compound	space group	theory	remark	largest atomic moment [μB]	magnetisation [T]	lead of parallel spins over the best other order [meV per magnetic atom]
EuZrSiO₅	#15	r2SCAN	the magnetic order is undecided	6.64	0.76	0.0